Simulation summary

Sr-Ag-In compound Sr₂Ag₃In [Cm, no. 8], at 1 GPa / PBEsol / calculated energy gap 0.00 eV